[EAM (force field)] Co₄PtNi₂ (R3m, No. 160): C44 = 56.68 GPa, Poisson's ratio νH in the Hill approximation = 0.344, vL (polycrystal) = 4.815 km/s, shear sound speed (polycrystalline) = 2.346 km/s, elastic-constant Debye temperature TD = 346.1 K
[HISS] La₆In₂N (Fm-3m, No. 225), (111) facet, thickness t = 5.8 Å: average DOS within approximately ±0.2 eV of the Fermi level = 1.027 states/eV per atom
[rVV10+U] Cs₂UBr₆ (cesium hexabromouranate(IV)) (Fm-3m, No. 225), (111) facet, thickness t = 19.1 Å: net magnetic moment μ = 0.22 μB per atom
[DFT-LDA] Sc₃Pd₂Ge₄ (C2/m, No. 12), Al_Ge (9-fold site), 1 in every 12 substituted (remark: doubtful: it includes the strain energy of another functional's geometry): substitutional energy = 0.36 eV
[HSE12] Ca3Pt3Ni2PdGe6 (F222) (remark: doubtful: it includes the strain energy of another functional's geometry): energy of mixing ΔE_mix (reference states: CaPtPdGe₂ and CaPtNiGe₂, both in space group I-4m2) = -10.62 meV per atom
[DFT (r2SCAN)] In₅Al (Fmmm, No. 69): average DOS within approximately ±0.4 eV of the Fermi level = 0.436 states/eV per atom
[MS0] MgAu2Bi (P4/mmm), neutral Au-on-Mg antisite, 32-atom cell: average DOS within approximately ±0.4 eV of the Fermi level = 0.343 states/eV per atom
[BEEF-vdW] Ru₂RhPt (P4mm, No. 99), (110) facet, thickness t = 3.8 Å: average DOS within approximately ±0.2 eV of the Fermi level = 1.761 states/eV per atom
[hybrid DFT (HSE06)] Ba₂CaS₃ (Immm, No. 71), (001) facet, thickness t = 13.0 Å: EA = 1.12 eV
[r2SCAN+SOC] Sc₄Pt₃Ga (R-3m, No. 166) (remark: doubtful: it includes the strain energy of another functional's geometry): E_f = -1.15 eV per atom
[DFT (PBEsol)] CaMg5Ga2 (Immm), (010) surface, 12.6 Å film: surface formation energy = 0.77 J m-2
[SevenNet-l3i5 (machine-learned potential)] TaW₂B₄ (Immm, No. 71), (100) facet, thickness t = 7.7 Å: surface formation energy = 2.83 J m-2
[DFT (r2SCAN)] Cu7In (Fm-3m), Fe substituting for Cu (next to 10 Cu and 2 In), 1 in 28: average DOS within approximately ±0.4 eV of the Fermi level = 0.298 states/eV per atom, spin polarization around the Fermi energy = -13.52 %, maximum spin magnetic moment on a single atom = 2.941 μ_B
[hybrid DFT (HSE06)] Sr2Au3Ga (Pmm2), neutral Au-on-Ga antisite, 24-atom cell: average DOS within approximately ±0.4 eV of the Fermi level = 0.431 states/eV per atom
[hybrid DFT (HSE06)] michenerite (PdBiTe), neutral Hᵢ, 24-site supercell: average DOS within approximately ±0.4 eV of the Fermi level = 0.349 states/eV per atom
[DFT (PBEsol)] LaBiO₃ (Pnma, No. 62): orientationally averaged effective hole mass (harmonic average) = 1.226 m0, modulus of rigidity (Hill average) = 35.56 GPa, Young's modulus E in the Hill approximation = 94.76 GPa, Poisson's ratio νH in the Hill approximation = 0.332, vL (polycrystal) = 4.255 km/s
[DFT-LDA] SnSi₅Ge₆ (P2, No. 3), As_Ge (next to 3 Si and 1 Sn), 1 in every 12 substituted (remark: doubtful: it includes the strain energy of another functional's geometry): substitutional energy = 0.43 eV
[DFT (r2SCAN)] MoPd₄ (I4/m, No. 87), neutral Pd_Mo, 30-atom simulation cell, Pd-rich chemical potentials: formation energy = -0.28 eV
[hybrid DFT (HSE06)] EuPdP (P6₃/mmc, No. 194): net magnetic moment μ = 2.28 μB per atom
[hybrid DFT (HSE06)] MnAgAl₂ (P4/mmm, No. 123), Re_Mn, 1 in every 8 substituted: average DOS within approximately ±0.4 eV of the Fermi level = 0.251 states/eV per atom, spin polarization around the Fermi energy = -6.29 %, cell spin magnetic moment = 24.77 μ_B, maximum spin magnetic moment on a single atom = 3.810 μ_B
[DFT (r2SCAN)] SrCa₅Zn₆ (C2/m, No. 12): average DOS within approximately ±0.4 eV of the Fermi level = 0.619 states/eV per atom
[r2SCAN-L] Zn₃Si₂GeP₆ (C2, No. 5): orientationally averaged effective hole mass (harmonic average) = 0.277 m0
[hybrid DFT (HSE06)] AgIn₄ (I4/m, No. 87), (100) facet, thickness t = 10.3 Å (remark: doubtful): average DOS within approximately ±0.2 eV of the Fermi level = 0.291 states/eV per atom
[DFT (r2SCAN)] YbIr, (110)-oriented slab, ~12 Å thick, outermost Ir replaced by Ag: E_vac − EF = 3.36 eV